| Compound | Symmetry | System | Theory | Remark | Result |
|---|---|---|---|---|---|
| monoclinic SnHfS4 | P2/m | sheet, layer count 1 | LDA | - | ionization potential 6.73 eV |
| tetragonal AuNiMn2 | P4/mmm | (1 1 0) facet, 4.2 Å thick film | PBE | - | mean distance to the closest neighbouring atom 2.514 Å; film thickness (nucleus to nucleus) 2.143 Å; shortest interatomic contact 2.420 Å |
| tetragonal niobium monohydride (NbH) | I4/mmm | - | PBEsol | - | average DOS within approximately ±0.4 eV of the Fermi level 0.505 states/eV per atom |
| orthorhombic NiGe | Pnma | (100) surface, 8.0 Å film | PBEsol | - | average DOS within approximately ±0.2 eV of the Fermi level 0.569 states/eV per atom |
| rhombohedral ordered Cd0.5Hg0.5S | R3m | (11-20) facet, 8.4 Å thick film | PBE0@PBE | - | computed bandgap 2.62 eV |
| δ1-molybdenum mononitride | - | W-on-Mo substitution, x_W = 5.56% | LDA | - | average DOS within approximately ±0.4 eV of the Fermi level 0.554 states/eV per atom |
| Pd2AgSn2 | P3m1 | - | PBEsol | - | volume 19.1 Å³/atom |
| trigonal ordered In0.5Al0.5P | P3m1 | - | PBE | - | cell parameter a 4.042 Å; unit-cell edge length c 13.31 Å |
| tetragonal strontium hafnium oxide | I4/mcm | Bi-on-Sr substitution, 1 out of 8 | RPBE | - | net μ_spin per cell 1 μB; highest spin magnetic moment among all atomic sites 0.588 μB |
| TaNbP4 | Cm | - | PBEsol | doubtful | G_H 117.8 GPa; E_Hill 287.6 GPa; Poisson's ratio (Voigt–Reuss–Hill average) 0.221; v_L (polycrystal) 6.825 km s⁻¹; transverse sound velocity v_t of the polycrystalline aggregate 4.084 km s⁻¹; Debye characteristic temperature from elastic data 538.6 K |
| cubic GaV4S8 | - | (0 0 1) facet, 9.7 Å thick film | PBE | - | magnetic moment 0.38 μB per atom |
| rhombohedral ordered InSe0.5S0.5 | R3m | sheet, 3-layer | HSE06 | doubtful | E_vac − E_CBM 4.45 eV |
| tetragonal CuSnO2 | P4mm | sheet, 4-layer | PBEsol+D3(BJ) | doubtful | average DOS within approximately ±0.2 eV of the Fermi level 0.399 states/eV per atom |
| TaNbCN | R3m | - | PBEsol | - | volume 10.8 Å³/atom |
| hexagonal MoZrSe4 | P-6m2 | neutral Zr on the Mo site, 24-atom simulation cell | GFN1-xTB (tight binding) | doubtful: it relaxed to a cell whose proportions differ from the given one's by over 8% | average DOS within approximately ±0.4 eV of the Fermi level 0.606 states/eV per atom |
| hexagonal Na3Cl2Br | P-6m2 | - | PBE+D3(BJ) | - | computed minimum direct energy gap 3.889 eV |
| ScAl2N3 | P63mc | neutral N vacancy (next to 1 Al and 3 Sc), 48-atom cell | PBEsol | - | computed maximum bandgap in the neighbourhood of the Fermi energy 1.283 eV; computed gap between the highest occupied and lowest unoccupied levels 0.084 eV |
| orthorhombic NiPdSi2 | Pmn2_1 | - | SevenNet-l3i5 (machine-learned potential) | - | volume 13.7 Å³/atom |
| PtCu5 | C2/m | - | r2SCAN | - | volume 12.2 Å³/atom |
| orthorhombic Nb2Ti3C2N3 | Imm2 | - | PET-OMat-S (machine-learned potential) | - | E_f -1.17 eV per atom |
| delta-TiH2 | Fm-3m | (110) surface, 14.1 Å film | LDA | doubtful: it includes the strain energy of another functional's geometry | surface energy σ 1.96 J/m^2 |
| cubic SnTiBa2O6 | Fm-3m | - | rigid-ion Morse (force field) | - | G_H 88.36 GPa; E_Hill 223.6 GPa; enthalpy of mixing ΔH_mix from the Pm-3m end members BaSnO3 and BaTiO3 -4.993 meV atom⁻¹; Poisson's ratio (Voigt–Reuss–Hill average) 0.265; v_L (polycrystal) 6.443 km s⁻¹; transverse sound velocity v_t of the polycrystalline aggregate 3.643 km s⁻¹ |
| 3R-MoSSe | R3m | sheet, 5 layers | PBE+D3(BJ) | - | cleaving energy 0.65 J/m^2 |
| triclinic elemental silicon (Si) | P-1 | - | PBEsol | - | cell parameter a 3.843 Å; b lattice parameter 6.327 Å; unit-cell edge length c 7.165 Å |